With DFT-r2SCAN, we obtain for MgAu4Zn3 (P4/mmm) an energy of formation of -0.3 eV per atom. Calculations on Ba2AgAu3Ga4 (P-4m2) with DFT-r2SCAN yield an energy of formation of -0.6 eV per atom. With DFT-r2SCAN, we obtain for Sc2ZnSi2 (P4/mbm) an energy of formation of -0.7 eV per atom. Calculations on La4C2F5 (Immm) with DFT-r2SCAN yield an energy of formation of -2.8 eV per atom.